First-principles data

Ga₆InSn [Amm2] by r²SCAN -> ρλ product along the least favorable axis 8.92 ×10⁻¹⁶ Ω m²
LaN₂OV [P1] by r²SCAN -> O 2p orbital occupancy per atom 4.8, O 2p-band center vs. VBM (occupied states) -3.23 eV, N 2p orbital occupancy per atom 3.9, N 2p-band center vs. VBM (occupied states) -2.60 eV
Mg6AgZn5 [Cmmm] by r²SCAN -> Bader partial charge averaged over Mg sites 1.55 e, Bader partial charge averaged over Ag sites -1.77 e, Bader partial charge averaged over Zn sites -1.50 e
GeHf₂Sb [P6₃/mmc] by r²SCAN -> 11 component of the elastic stiffness tensor in Voigt notation 169 GPa, 12 component of the elastic stiffness tensor in Voigt notation 71.6 GPa, 13 component of the elastic stiffness tensor in Voigt notation 92.0 GPa, 33 component of the elastic stiffness tensor in Voigt notation 188 GPa, 44 component of the elastic stiffness tensor in Voigt notation 108 GPa